Calculated properties

Crystal  Theory  Remark  Activation barrier from the adsorbed reactant [eV]
the reaction MoCp(CO)2* → MoCp(CO)* + CO* on Mo(111)  optB88-vdW//rev-vdW-DF2  the same calculation in rev-vdW-DF2 missed its lab check; the saddle has no imaginary mode on a rigid slab  0.27
conversion of the ring species cyclo[CH2CH2CH2CH2CH2CH]* to cyclo[CH2CH2CH2CH2CHCH]* with release of H* onto Ru(0001)  rev-vdW-DF2  this method missed its lab check  0.29